* GaAs (F-43m), interstitial H at the As core of the Lomer edge dislocation, Burgers vector 1/2⟨110⟩, line along ⟨110⟩, glide plane (001), core structure: 5/7 ring, one defect per 16.0 Å of line: DFT-r2SCAN (remark: the crystal between the cell's cores is strongly sheared) distance from H to its nearest atom (in the bulk, charge +1) 1.54 Å, Löwdin charge of H (in the bulk, charge +1) -0.03 e